First-principles data

(Be, Zr)-codoped w-GaN with Be on 16.7% and Zr on 16.7% of cation sites, fully relaxed, single Ga32Be8Zr8N48 SQS by r2SCAN+rVV10 => average first-shell bond length of Be 1.815 Å